Computed values

| formula | symmetry | system | method | remark | result |
|---|---|---|---|---|---|
| gas-phase reaction Si(NiPr2)(OMe)3 → Si(OMe)3 + NiPr2 | - | - | PBE0-D3(BJ) | - | Si-N distance to the leaving ligand in the reactant 1.693 Å; total Wiberg-Mayer bond order to the leaving ligand 0.87; relaxed force constant of the bond that breaks 469 N/m; Bader charge on the leaving ligand in the reactant -0.76 e; electronic dissociation energy to unrelaxed fragments 445 kJ/mol |
| electron-impact dissociative attachment of AsH2(SiH3) gas forming AsH(SiH3) and H⁻ | - | - | CCSD(T)//ωB97X-D3(BJ) | not checked against measurements | thermochemical threshold energy at 0 K 2.38 eV |
| ZrO2 | Pca21 | Mn on Zr's site | DD-RSH-CAM | this charge state isn't settled | distance from the Mn atom to its nearest neighbour, O (charge +3) 1.84 Å; displacement of the Mn atom from the lattice site (charge +3) 0.52 Å; distance from the Mn atom to its nearest neighbour, O (charge +1) 1.87 Å; displacement of the Mn atom from the lattice site (charge +1) 0.43 Å; distance from the Mn atom to its nearest neighbour, O (charge 0) 1.86 Å; displacement of the Mn atom from the lattice site (charge 0) 0.32 Å |
| amorphous Al2O3 with 7.2 OH per nm² | - | bis(dimethylamino)dimethylsilane adsorbed, 1.11 nm² cell | r2SCAN+rVV10 | one patch of a glass that a learned potential made; the slab has a lower form | change in the cell's dipole moment on adsorption (positive if its positive end points outward) 0.67 e Å; zero-point correction to the adsorption energy 0.14 eV; harmonic entropy of adsorption (250 °C, 1 bar) -249 J/(mol K) |
| the first transition state in the aqueous cleavage of the Ge-O bond of GeCl(OH)2-OGeH3 (a cluster model of GeO2) by acid hydrolysis with H3O⁺ | - | 3 further explicit waters, etchant at 1 mol/L, associative path; at this point: Ge-O forms and H transfer | ωB97M-V/SMD//B3LYP-D4 | - | Ge-O Wiberg bond order (bond to the leaving group) 0.61; intrinsic atomic orbital charge on the central Ge 1.58 e; intrinsic atomic orbital charge on the leaving O -0.84 e; Ge-O Wiberg bond order (forming bond) 0.26 |
| hydroxylated monoclinic HfO2(-111) with terminal and bridging OH densities of 2.3 and 2.3 nm⁻² respectively | - | band of the bend of OH bonded to two Hf (the higher in wavenumber of 2 such; 2 modes per cell) at the reacting site before the step O-H* + SiMe3(NMe2) → O-SiMe3* + HNMe2, lateral cell size 1.3 nm² | r2SCAN+rVV10 | such values missed their lab check in r2SCAN+rVV10 | harmonic wavenumber of the band's lowest mode 1080 cm-1; harmonic wavenumber of the band's highest mode 1088 cm-1 |
| cubic MgAg2Zn | Fm-3m | - | LAK | not checked against measurements | product ρλ of resistivity and mean free path (constant mean free path) 8.78 ×10⁻¹⁶ Ω m² |
| α-quartz silica | - | V_O-V_Si complex, total magnetization (μB): 0 for q = 0, 1 for q = -1, metastable minimum for q = -1 | DFT-HSE06 | a lower electronic state was found; the carrier changes its orbital on the way; one vibration describes it poorly; such barriers missed their lab check, and real ones can be far lower | Marcus capture barrier (electron capture at charge 0) 0.01 eV; classical capture barrier from the configuration-coordinate curves (hole capture at charge -1) 0.17 eV; Marcus capture barrier (hole capture at charge -1) 0.00 eV |
| silicon | Fd-3m | ordered alloy with Zn on 1 of 16 Si sites, electrically neutral F-43m cell of Si15Zn, shear loading along [11-2] on (111), fully relaxed apart from the imposed shear | RPBE | - | true shear stress (at 21% shear strain) 5.90 GPa; true shear stress (at 24.5% shear strain) 6.25 GPa; true shear stress (at 28% shear strain) 6.51 GPa; true shear stress (at 31.5% shear strain) 6.62 GPa; true shear stress (at 35% shear strain) 6.48 GPa |
| amorphous Si3N4 with 4.3×10¹⁴ cm⁻² NH2 and 4.3×10¹⁴ cm⁻² NH | - | reaction toluidine → C7H8N* + H* (by N-H scission, opening one of the surface's Si-N bonds; toluidine = p-toluidine), at a gas pressure of 10 Pa, in a 1.16 nm² simulation cell | transition-state theory on HSE06-D3(BJ)//r2SCAN+rVV10 | r2SCAN+rVV10 missed its lab check on sticking probabilities; its edge-sharing tetrahedra may be unusually reactive; one patch of a glass that a learned potential made; the slab has a lower form | log10 of the net rate per site in s⁻¹, ignoring competing reactions (150 °C) -9.6; log10 of the net rate per site in s⁻¹, ignoring competing reactions (250 °C) -8.1; log10 of the net rate per site in s⁻¹, ignoring competing reactions (350 °C) -7.1; log10 of the net rate per site in s⁻¹, ignoring competing reactions (450 °C) -6.4 |
| pre-reaction complex of the gas-phase ligand exchange RuOF4 + AlH3 → RuH(O)F3 + AlH2F | - | spin multiplicity 1 | ωB97X-D3(BJ) | - | Ru-F distance (bond that the reaction breaks) 1.92 Å; Ru-F Mayer bond order (bond that the reaction breaks) 0.58; Al-H distance (bond that the reaction breaks) 1.61 Å; Al-H Mayer bond order (bond that the reaction breaks) 0.87; Ru-H distance (bond that the reaction forms) 2.88 Å; Ru-H Mayer bond order (bond that the reaction forms) 0.08 |
| single gas-phase pair of neutral Ca and Br atoms | - | most stable electronic state found, E = 0 for the dissociated atoms | scalar-relativistic PBE0 | not checked against measurements | interaction energy (0.6 Å apart) 719.3 eV; interaction energy (0.7 Å apart) 446.0 eV; interaction energy (0.8 Å apart) 291.0 eV; interaction energy (0.9 Å apart) 192.9 eV; interaction energy (1 Å apart) 127.5 eV; interaction energy (1.1 Å apart) 85.20 eV |
| amorphous In-Ga-Zn oxide (In:Ga:Zn = 2:1:2) | - | Ga atom (with a share of the trapped electrons; neighbours O at 1.86, 1.93 and 1.96 Å; nearest metal In at 2.70 Å; 1.8 Å from the defect) at an O vacancy (charge 0; the missing O was bonded to 3 In and 1 Ga; nearest metals Ga at 1.8 Å, In at 2.0 Å, In at 2.4 Å, In at 2.5 Å and Ga at 3.5 Å) | LAK on r2SCAN geometries | such values missed their lab check; a learned potential made the glass | quadrupole coupling C_Q of ⁷¹Ga -15.5 MHz; field-gradient asymmetry η 0.25 |
| formation of Mo(OH)Cl4I from MoOCl4 and HI via gas-phase addition | - | - | PBE0-D3(BJ)//ωB97X-D3(BJ) | not checked against measurements | activation enthalpy at 298 K (from separated reactants, singlet path) 93.5 kJ/mol |
| half-Heusler MgNiBi | - | - | PBEsol + Boltzmann transport | the same calculation in r2SCAN missed its lab check | phonon-limited resistivity at 295 K 9.68 μΩ cm; phonon-limited resistivity at 373 K 12.4 μΩ cm; phonon-limited resistivity at 673 K 22.7 μΩ cm |
| gaseous Mn(dmae)2 | - | dmae: 2-dimethylaminoethoxo | ωB97M-V//PBE0-D3(BJ) | - | ground-state spin multiplicity 6 |
| Ge diffusion along the Σ5(310)[001] STGB in fcc Cu | - | - | DFT-PBEsol | the same calculation in r2SCAN missed its lab check | segregation energy from its most stable site in bulk Cu (negative if bound) -0.38 eV |
| N dopant at the O site of amorphous In-Zn-O with cation ratio In:Zn = 1:1 | - | O site, host d(O–In) = 2.10, 2.14, 2.17, 2.18 Å, EF = E_CBM, μ = ½E(N2) and ½E(O2) | DFT-r2SCAN | a learned potential made the glass; not checked against measurements, and a related check on crystals missed; a single hole may be bound too weakly; one site in one model | formation energy (charge 0) 4.96 eV |
| amorphous In-Ga-Zn-O (In:Ga:Zn = 1:4:1) | - | Ga atom (neighbours O at 1.80, 1.82, 1.83 and 1.94 Å; nearest metal Ga at 3.13 Å; 2.49 Å from the defect) at interstitial H (charge +1; as a hydroxyl; nearest metals Ga at 2.5 Å, Zn at 2.5 Å, In at 3.0 Å, Ga at 3.4 Å and In at 3.4 Å) | LAK on r2SCAN geometries | such values missed their lab check; a learned potential made the glass | quadrupole coupling C_Q of ⁷¹Ga 18.0 MHz; field-gradient asymmetry η 0.44 |
| amorphous InGaZnO4 of low density (5.53 g/cm³) | - | In atom (neighbours O at 2.06, 2.10 and 2.16 Å; nearest metal In at 3.28 Å; 2.38 Å from the defect) with the most spin in its sphere at an O vacancy (charge +1; the missing O was bonded to 3 In and 1 Ga; nearest metals Ga at 2.2 Å, In at 2.3 Å, In at 2.4 Å, In at 2.8 Å and In at 3.0 Å) | LAK on r2SCAN geometries | a learned potential made the glass; this form is never the stable one in HSE06 | net s spin on the atom (in its PAW sphere) 0.176 electrons; net p spin on the atom (in its PAW sphere) 0.107 electrons; net d spin on the atom (in its PAW sphere) -0.011 electrons |
| alpha-gallium oxide | R-3c | point defect P_Ga, charge state +2, free-carrier scattering neglected, directionally averaged | PBEsol (partly with r2SCAN force constants) + T-matrix and Boltzmann transport | the same calculation in r2SCAN missed its lab check on dopants that give free carriers; the defect's scattering is probably a little low | threshold defect concentration (lowering the lattice thermal conductivity at 300 K by 10%) 1.3e+20 cm⁻³ |
| amorphous In-Ga-Zn oxide (In:Ga:Zn = 1:1:2) | - | In atom (bonded to 5 O at 2.07 to 2.22 Å), defect-free, quenched sample 3 | LAK on r2SCAN geometries | such values missed their lab check, which had only other elements; a learned potential made the glass | quadrupole coupling C_Q of ¹¹⁵In -166 MHz |
| amorphous Si28B24N54C8H10 cell representing SiBCN with 8 at.% H | - | reaction B-N + H2 → B-H + H-N of one molecule with one B-N bond, at one 1.55 Å bond picked for a low transition state, with the attacked B bonded to 3 N, and the leaving N to 2 B and 1 Si at angles of 105° and 118° to the bond, in the product | r2SCAN+rVV10 | the glass is a bond-switching model | Bader charge of the attacked B 2.13 e; Bader charge of the leaving N -2.06 e; Bader charge of the molecule's attacking H -0.64 e; Bader charge of the transferred H 0.47 e |
| electron-induced fragmentation of a free CHF2OCH3 molecule into CHF2 + OCH3⁺ + 2e⁻ with the ion in a rearranged structure | - | parent molecule: difluoromethyl methyl ether | B2GP-PLYP-D3(BJ)//ωB97X-D3(BJ) | this method's mean absolute error is over its lab check's limit | thermochemical threshold energy at 0 K 11.39 eV |
| a-In-Zn-O (cation ratio In:Zn = 1:3) | - | O atom (bonded to 2 In and 2 Zn; 3.80 Å from the defect) at an O vacancy holding one H (charge +1; as H on metal; the missing O was bonded to 2 In and 2 Zn; nearest metals Zn at 1.8 Å, Zn at 2.3 Å, In at 2.5 Å, In at 2.6 Å and Zn at 2.8 Å) | DFT-r2SCAN | such values missed their lab check; a learned potential made the glass | quadrupole coupling C_Q of ¹⁷O 2.07 MHz; field-gradient asymmetry η 0.34 |
| SiHF3* → SiHF2* + F* on the Si-terminated tetragonal WSi2(112) surface | - | - | RPBE//rev-vdW-DF2 | not checked against measurements | reaction energy (each species adsorbed separately) -0.87 eV |
| bare Ru(0001) slab | - | reaction Hthd → C11H19O2* + H* (by C-H scission; Hthd = 2,2,6,6-tetramethyl-3,5-heptanedione (enol)), lateral cell area: 1.57 nm² | r2SCAN+rVV10 | not checked against measurements | reaction energy (from the separated reactants to the adsorbed products, with the surface annealed) -2.59 eV |
| reaction Al(N(CH3)2)2(Cp)* → Al(N(CH3)2)(Cp)* + N(CH3)2* on Al-terminated Al3Ti(110) | - | - | harmonic transition-state theory on rev-vdW-DF2 | this method missed its lab check on barriers | log10 of the forward rate constant in s⁻¹ (200 °C) 9.0; log10 of the forward rate constant in s⁻¹ (300 °C) 9.7; log10 of the forward rate constant in s⁻¹ (400 °C) 10.2; log10 of the backward rate constant in s⁻¹ (300 °C, per site at unit coverages) 4.8; log10 of the reaction probability per collision from the gas (300 °C) 0.0 |
| a-Ga-Zn-O (cation ratio Ga:Zn = 5:1) | - | O atom (bonded to 3 Ga; 3.96 Å from the defect) at an O vacancy (charge 0; the missing O was bonded to 2 Ga and 2 Zn; nearest metals Zn at 1.6 Å, Ga at 1.6 Å, Zn at 2.2 Å, Ga at 2.3 Å and Ga at 3.2 Å) | HSE06 on r2SCAN geometries | such values missed their lab check; a learned potential made the glass | quadrupole coupling C_Q of ¹⁷O 5.97 MHz |
| InAs (F-43m) at a substitutional Mg doping level of 6.6×10²⁰ cm⁻³ (In-site dopant fraction x = 3.7%) | - | neutral dopant repeated periodically, cell clamped at the dopant-free r2SCAN+rVV10 lattice, SO coupling ignored | TASK on r2SCAN geometries | the same calculation in HSE06 missed its lab check | rise of the absorption edge 0.479 eV; optical effective mass of the holes 0.485 m_e; unscreened plasma energy 1.37 eV |
| the aqueous cleavage of the Si-N bond of Si(OSiH3)2(NH2)-NHSiH3 (a cluster model of silicon oxynitride) by HF with H3O⁺ | - | 3 further explicit waters, etchant at 1 mol/L, its parts already together, an alternative to the lowest path found, associative path | LC-ωPBE-D3(BJ)/SMD//B3LYP-D4 | this method missed its lab check; ωB97M-V's Si-N barriers are far below those from measured etch rates | Gibbs energy barrier at 25 °C (largest rise from the reactants or any minimum reached first) 53.7 kJ/mol |
| cubic In3AlAs4 | P-43m | point defect F_i, ordered compound, μi set to the pure elements | rev-vdW-DF2 with HSE06 band edges | a lower state may be missing; not checked against measurements | formation energy with Fermi level in mid gap -2.84 eV; most stable charge with Fermi level in mid gap -1 e |